Simulation summary

crystal  space group  system  functional  total spin moment m_s of the cell [Bohr magnetons]  largest local magnetic moment (spin contribution) [Bohr magnetons]
monoclinic CaMoSiO5  C2/c  substitutional bismuth impurity at the silicon site, 1-in-4 replacement  DFT-r2SCAN  7  1.111